Simulation summary

Q: What does BEEF-vdW give for Au substituting for Pt in Ba4PtPd2 in I-42d (1 in 4)?
A: The density of states within about 0.4 eV of the Fermi level is 0.557 states/eV per atom.

Q: What does DFT-r2SCAN give for Nb substituting for Ti (site 2 of 3) in MgTi5Ni6 in C2/m (1 in 10)?
A: The density of states within about 0.4 eV of the Fermi level is 0.884 states/eV per atom.

Q: What does DFT-r2SCAN give for neutral tellurium on the germanium site in monoclinic La4GePTe2 in P2/m (32-atom simulation cell)?
A: The density of states within about 0.4 eV of the Fermi level is 0.383 states/eV per atom.

Task: estimate the DFT-r2SCAN result for a neutral zirconium monovacancy (7-fold site) in hexagonal Zr5Pb3Te in P6_3/mcm (36-atom simulation cell).
Answer: density of states within about 0.4 eV of the Fermi level 0.512 states/eV per atom

Task: estimate the DFT-r2SCAN result for a manganese dopant on a vanadium site (site 2 of 3) in orthorhombic V5B6 in Cmmm (1 out of 20).
Answer: density of states within about 0.4 eV of the Fermi level 0.362 states/eV per atom, spin polarisation near the Fermi level 4.42 %, net spin moment of the cell 2.571 μB and largest spin moment on one atom 2.394 μB

Q: What does optPBE-vdW give for W substituting for Mn in MnCo2Sn in Fm-3m (1 in 8)?
A: The density of states within about 0.4 eV of the Fermi level is 0.456 states/eV per atom, the spin polarisation near the Fermi level is 29.18 %, the net spin moment of the cell is 39 μB and the largest spin moment on one atom is 3.279 μB.

Q: What does WC give for rhombohedral BC2V6 in R-3?
A: The density of states within about 0.4 eV of the Fermi level is 0.753 states/eV per atom.

Task: estimate the PBEsol+U+SOC result for cubic GdAuCu4 in F-43m.
Answer: density of states within about 0.4 eV of the Fermi level 0.453 states/eV per atom, largest spin moment on one atom 6.871 μB and largest orbital moment on one atom, in size 0.006 μB

Task: estimate the r2SCAN+rVV10 result for orthorhombic FeBiO4 in Cmmm.
Answer: density of states within about 0.4 eV of the Fermi level 0.128 states/eV per atom, spin polarisation near the Fermi level 66.50 % and largest spin moment on one atom 4.045 μB

Q: What does r2SCAN+SOC give for orthorhombic TaNiP in Pnma?
A: The density of states within about 0.4 eV of the Fermi level is 0.299 states/eV per atom.

Task: estimate the HISS result for neutral aluminum on the cobalt site (next to 12 Co) in cubic Co7Al in Fm-3m (32-atom simulation cell) (remark: doubtful: the cells may be in different spin or electronic states, so their differences needn't come from the stated change).
Answer: density of states within about 0.4 eV of the Fermi level 0.200 states/eV per atom, spin polarisation near the Fermi level 16.93 %, net spin moment of the cell 44 μB and largest spin moment on one atom 1.847 μB

Q: What does DFT-r2SCAN give for monoclinic Fe2Pd8Al in C2/m?
A: The density of states within about 0.4 eV of the Fermi level is 0.575 states/eV per atom, the spin polarisation near the Fermi level is -45.77 % and the largest spin moment on one atom is 3.509 μB.

Task: estimate the r2SCAN-L result for a tungsten dopant on a bismuth site in cubic PtBiSe in P2_13 (1 out of 8).
Answer: density of states within about 0.4 eV of the Fermi level 0.435 states/eV per atom

Q: What does r2SCAN+D3(BJ) give for a phosphorus dopant on a carbon site in trigonal discandium carbide in P-3m1 (1 out of 9)?
A: The density of states within about 0.4 eV of the Fermi level is 0.755 states/eV per atom.

Task: estimate the DFT-r2SCAN result for a neutral manganese monovacancy in cubic CeCr4Mn3O12 in Im-3 (40-atom simulation cell) (remark: not the ground state).
Answer: density of states within about 0.4 eV of the Fermi level 0.292 states/eV per atom, spin polarisation near the Fermi level 97.10 %, net spin moment of the cell 43 μB and largest spin moment on one atom 3.872 μB

Task: estimate the DFT-r2SCAN result for a neutral Co-on-Pt antisite in Fe2Co2PtNi in P3m1 (36-atom cell).
Answer: density of states within about 0.4 eV of the Fermi level 0.605 states/eV per atom, spin polarisation near the Fermi level -58.24 %, net spin moment of the cell 65.34 μB and largest spin moment on one atom 3.134 μB

Task: estimate the MS1 result for a vanadium dopant on a tantalum site in trigonal Hf2TaS4Te2 in P3m1 (1 out of 4).
Answer: density of states within about 0.4 eV of the Fermi level 0.385 states/eV per atom, net spin moment of the cell 0.006 μB and largest spin moment on one atom 0.001 μB

Q: What does DFT-r2SCAN give for a rubidium dopant on a barium site (site 1 of 2) in six-layer hexagonal barium ruthenate (1 out of 6)?
A: The density of states within about 0.4 eV of the Fermi level is 0.651 states/eV per atom.

Q: What does DFT-HSE06 give for a neutral Zr vacancy (16-fold site) in Zr4SiC2 in P21/m (28-atom cell)?
A: The density of states within about 0.4 eV of the Fermi level is 0.394 states/eV per atom.

Task: estimate the r2SCAN+rVV10 result for Cd substituting for Ag in Ag3Sn in Pm-3m (1 in 24).
Answer: density of states within about 0.4 eV of the Fermi level 0.287 states/eV per atom

Q: What does DFT-r2SCAN give for neutral nickel on the rhodium site (site 1 of 3) in tetragonal Rh5Ni2 in I4/mmm (35-atom simulation cell)?
A: The density of states within about 0.4 eV of the Fermi level is 1.299 states/eV per atom, the spin polarisation near the Fermi level is -15.49 %, the net spin moment of the cell is 18.05 μB and the largest spin moment on one atom is 0.941 μB.

Q: What does DFT-HSE06 give for O substituting for N (next to 6 Zr) in HfZr3N4 in P4/mmm (1 in 16)?
A: The density of states within about 0.4 eV of the Fermi level is 0.294 states/eV per atom.

Task: estimate the DFT (LDA) result for YFeIrSi2 in I-4m2.
Answer: density of states within about 0.4 eV of the Fermi level 0.553 states/eV per atom

Task: estimate the DFT (LDA) result for Cl substituting for S (site 3 of 7) in TaW3S7Te in P1 (1 in 14).
Answer: density of states within about 0.4 eV of the Fermi level 0.207 states/eV per atom